First-principles data

DFT (LDA) run on Al1 Ba1 Ca1 Pt1 (R3m, No. 160), point defect Au_Pt, Au doping level: 25% finished: density of states within about 0.4 eV of the Fermi level = 0.923 states/eV per atom
DFT-r2SCAN run on Ag3 Pt1 (P-6m2, No. 187), point defect Mg_Ag (next to 12 Ag), Mg doping level: 3.7% (remark: doubtful) finished: density of states within about 0.4 eV of the Fermi level = 0.295 states/eV per atom